Simulation summary

## interstitial O near the interface of HfO2 on Ge(001), 1.1 Å into the Ge from interface 1, the upper (001) face of Ge against HfO2, bonded to 2 Ge at charge +2, bonded to 1 Ge + 1 Hf at charge -2
HSE06 hybrid DFT results
remark: one site in one model; a metastable level; includes a wider rearrangement of the stack; its rebonding leaves an atom further out short of a bond; not converged with the cell's size; its depth differs with its charge; this method missed its lab check
vertical (Franck–Condon) transition level from charge state -1 to -2, above EV of Ge: 0.74 eV
energy gained by relaxing the defect in charge state -2 from the geometry of charge state -1: 0.30 eV
mass-weighted atomic displacement on charge capture or emission, ΔQ (-1/-2): 3.6 amu^½ Å